Simulation summary

Calculations on MgZrRuPt (F-43m) with r2SCAN yield a free-carrier plasma energy without interband screening of 2.64 eV, a lowest plasmon energy of 13.26 eV, a solar energy absorption of an opaque layer of 42 %, a luminous transmittance of a 10 nm thick film of 28 % and a mean ε2 over 800–2500 nm (interband only, no Drude term) of 56.
With r2SCAN, we obtain for ordered Ba₁.₅Ca₁.₅Ag₂ (#38) a free-carrier plasma energy without interband screening of 2.23 eV, a minimum principal-axis bare plasma energy ħω_p,min of 2.03 eV, a lowest plasmon energy of 8.11 eV, a localized surface plasmon resonance quality factor −ε_1/ε_2 at 633 nm of 0.91, a solar energy absorption of an opaque layer of 36 % and a luminous transmittance of a 10 nm thick film of 50 %.